Calculated properties

rev-vdW-DF2 run on splitting of surface-bound CH3CH2I into surface-bound C2H5 and I on the iridium (111) surface already carrying 1.9 ethylcyclopentadienyl ligands per square nanometer, 1.61 nm² surface supercell (remark: further bonds break past the saddle) finished: stretched C-I bond length in the TS geometry (bond breaking) = 2.66 Å, magnitude of the TS imaginary frequency with the slab atoms held fixed = 122 cm^-1, net Bader charge of the adsorbate at the transition state = 0.07 e, zero-point energy correction to the forward activation energy = -0.13 eV